Simulation summary

Formula, Space group, System, Method, Remark, Result
Fr2CsAuF6, "Fm-3m, No. 225", -, LAK, -, "near-Fermi-level density of states (DOS, window half-width ≈ 0.2 eV) 0.964 states/eV per atom"
In2Ti2O7, "C2/m, No. 12", -, GGA-PBEsol, -, static dielectric constant κ 14
Pb2Zn2SeSTe2, "Pm, No. 6", lattice parameters set to Pb2Sn2SeSTe2 values, r²SCAN, "doubtful: a control may not isolate what it is meant to, or may not be quite as described; without LO-TO splitting", highest optical phonon frequency at Γ 316 cm⁻¹
TaVMoRu, "P4mm, No. 99", "biaxial ε∥ = +1%, (100) plane", r²SCAN, -, "near-Fermi-level density of states (DOS, window half-width ≈ 0.2 eV) 0.387 states/eV per atom; mean carrier speed at the Fermi energy 3.890 10⁵ m/s; E_strain 4.816 meV/atom; direction-averaged in-plane stress σip (positive for tension) 4.975 GPa"
Rh3PtAl4, "Pmmm, No. 47", -, PET-OMat-S (machine-learned potential), -, polycrystalline shear modulus in the Voigt-Reuss-Hill approximation 81.15 GPa; Young's modulus (Voigt–Reuss–Hill average) 212.7 GPa; VRH Poisson's ratio 0.310; vL (polycrystal) 5.670 km/s; vt (polycrystal) 2.974 km/s; θD from elastic constants 412.5 K
GeSbS3, "R-3, No. 148", lattice parameters set to GeSbSe3 values, rVV10, -, average distance from each atom to its closest neighbor 2.386 Å; average distance from the S site to the atoms in its nearest-neighbour shell 2.312 Å
Cr2Ni5Pt, "I4/mmm, No. 139", -, GGA-PBEsol, -, "near-Fermi-level density of states (DOS, window half-width ≈ 0.4 eV) 1.215 states/eV per atom; polycrystalline shear modulus in the Voigt-Reuss-Hill approximation 119.2 GPa; Young's modulus (Voigt–Reuss–Hill average) 305.0 GPa; frequency of the highest optical mode at Γ in the computed cell 302.2 cm⁻¹; maximum local spin moment 2.152 μ_B; VRH Poisson's ratio 0.279"
Pb2SnNbO6, R3m, -, GGA-PBEsol, without LO-TO splitting, highest optical phonon frequency at Γ 605 cm⁻¹
HfTa3Nb2Au2, "I4mm, No. 107", -, GGA-PBEsol, -, V/N 18 Å³ per atom
Zr3CoNi2Al3, "P-62m, No. 189", -, HSE, -, V/N 16 Å³ per atom
SrCa3Sb8, Cm, -, vdW-DF-cx, -, heat of formation -0.7 eV atom⁻¹
Zr4ZnSiC2, "P-6m2, No. 187", -, r²SCAN, -, V/N 17 Å³ per atom